Computed values

We ran LAK on r2SCAN geometries on an O atom (bonded to 1 In, 1 Ga and 2 Zn; 3.15 Å from the defect) at interstitial H (charge +1; as a hydroxyl; nearest metals In at 2.6 Å, In at 2.6 Å, Zn at 2.8 Å, Ga at 3.0 Å and Ga at 3.0 Å) in low-density amorphous InGaZnO$_4$ (5.53 g/cm³) (remark: such values missed their lab check; a learned potential made the glass) and found that its quadrupole coupling C_Q of ¹⁷O is -2.15 MHz.